* Cd3Zn4O7 (space group Cm), Mn substituting for Zn (site 3 of 4), 1 in 12: DFT (LDA) (remark: doubtful: it includes the strain energy of another functional's geometry) substitution energy 0.2 eV